1. W [No. 223], A15 structure, in tension along [100], other stresses relaxed: r2SCAN (remark: past the first instability in r2SCAN) volume change (at 15% tensile strain) 8.4 %, volume change (at 17.5% tensile strain) 9.8 %, volume change (at 20% tensile strain) 11.2 %, volume change (at 22.5% tensile strain) 12.7 %, volume change (at 25% tensile strain) 14.2 %, volume change (at 27.5% tensile strain) 15.6 %
2. N4Si3 [No. 159], α-Si3N4-type structure, in tension along [2-1-10], other stresses relaxed: r2SCAN volume change (at 1% tensile strain) 0.5 %, volume change (at 2.5% tensile strain) 1.3 %, volume change (at 5% tensile strain) 2.6 %, volume change (at 7.5% tensile strain) 3.9 %, volume change (at 10% tensile strain) 5.1 %, volume change (at 12.5% tensile strain) 6.4 %
3. CdTe [No. 216], in shear on (001) along [100], other stresses relaxed: r2SCAN volume change (at 1.4% shear strain) 0.0 %, volume change (at 3.5% shear strain) 0.0 %, volume change (at 7% shear strain) -0.2 %, volume change (at 10.5% shear strain) -0.3 %, volume change (at 14% shear strain) -0.6 %, volume change (at 17.5% shear strain) -0.9 %
4. NiSi2 [No. 225], fluorite-type structure, in tension along [110], other stresses relaxed: r2SCAN (remark: past the first instability in r2SCAN) volume change (at 17.5% tensile strain) 8.3 %, volume change (at 20% tensile strain) 10.0 %, volume change (at 22.5% tensile strain) 11.6 %, volume change (at 25% tensile strain) 13.0 %, volume change (at 27.5% tensile strain) 12.5 %
5. Mo [Im-3m], ordered alloy with Ca on 1 of 16 Mo sites, neutral Mo15Ca cell of symmetry Pm-3m, in tension along [100], other stresses relaxed: r2SCAN volume change (at 15% tensile strain) 5.9 %
6. Ga2O3 [R-3c], corundum-type structure, in shear on (0001) along [1-100], other stresses relaxed: r2SCAN volume change (at 15.8% shear strain) 2.2 %, volume change (at 17.5% shear strain) 2.8 %, volume change (at 21% shear strain) 4.3 %, volume change (at 24.5% shear strain) 5.9 %, volume change (at 28% shear strain) 7.8 %
7. Cu [Fm-3m], ordered alloy with Nb on 1 of 16 Cu sites, neutral Cu15Nb cell of symmetry Im-3m, in tension along [110], other stresses relaxed: r2SCAN volume change (at 1% tensile strain) 0.2 %, volume change (at 2.5% tensile strain) 0.6 %, volume change (at 5% tensile strain) 1.0 %, volume change (at 6.2% tensile strain) 1.1 %, volume change (at 7.5% tensile strain) 1.1 %, volume change (at 10% tensile strain) 0.8 %
8. AlAs [F-43m], in compression along [111], other stresses relaxed: r2SCAN volume change (at 0.8% compressive strain) -0.5 %, volume change (at 2% compressive strain) -1.2 %, volume change (at 4% compressive strain) -2.4 %, volume change (at 6% compressive strain) -3.5 %, volume change (at 8% compressive strain) -4.6 %, volume change (at 10% compressive strain) -5.7 %
9. NiGe [Pnma], MnP-type structure, axes b < a < c, in shear on (101) along [010], other stresses relaxed: r2SCAN volume change (at 1.4% shear strain) 0.0 %, volume change (at 3.5% shear strain) 0.1 %, volume change (at 7% shear strain) 0.6 %, volume change (at 8.8% shear strain) 0.9 %, volume change (at 10.5% shear strain) 1.4 %
10. Al3Ta [No. 139], D022 structure, in shear on (001) along [010], other stresses relaxed: r2SCAN volume change (at 1.4% shear strain) 0.0 %, volume change (at 3.5% shear strain) 0.1 %, volume change (at 7% shear strain) 0.4 %, volume change (at 10.5% shear strain) 1.0 %, volume change (at 14% shear strain) 1.8 %, volume change (at 17.5% shear strain) 2.7 %
11. SZn [No. 216], in shear on (111) along [11-2], other stresses relaxed: r2SCAN volume change (at 1.4% shear strain) 0.0 %, volume change (at 3.5% shear strain) -0.1 %, volume change (at 7% shear strain) -0.2 %, volume change (at 10.5% shear strain) -0.3 %, volume change (at 14% shear strain) -0.6 %, volume change (at 17.5% shear strain) -0.9 %